Simulation summary

1. AgZn<sub>2</sub>GaS<sub>4</sub> (space group I-42m, No. 121): r2SCAN+rVV10 incompressibility 78 GPa
2. BaMg<sub>7</sub>Zn<sub>56</sub>O<sub>64</sub> (space group Cm, No. 8): r2SCAN meta-GGA volume per atom 11.9 Å³/atom
3. MgBe<sub>2</sub>Se<sub>3</sub> (space group Cc, No. 9): r2SCAN+rVV10 mass per unit volume 3.91 g cm⁻³, E<sub>compound</sub> − E<sub>competing</sub> phases 56 meV per atom, cohesive energy 4.01 eV per atom
4. Ga2Si2O7 (space group P21/c): G0W0 with spin-orbit coupling computed band gap E<sub>g</sub> 7.15 eV